## hydroxylated α-cristobalite SiO2(101) surface with a single-silanol density of 4.9 OH/nm², etch step (*CH2)(*O)2SiF + HF(g) + NH3(g) → (*O)2SiF2 + *CH3 + NH3(g) (HF breaking the Si-C back bond, with NH3 as the proton's relay; CH2 in place of one of the site's O neighbours), cell area 1.63 nm²
r²SCAN+rVV10 results
remark: not checked against measurements
co-adsorption energy of both molecules before reaction (negative if bound): -1.61 eV
overall reaction energy, separated reactants to separated products: -0.63 eV
energy of reaction from the isolated reactants to the adsorbed products, without desorption: -1.22 eV
energy change on desorption of the gaseous product: 0.59 eV